Simulation summary

Within HISS, Hf5Mn4Cu (space group P4/mmm) (remark: doubtful: it relaxed to a cell whose proportions differ from the given one's by over 8%) is found to have a calculated band gap of 0.0 eV.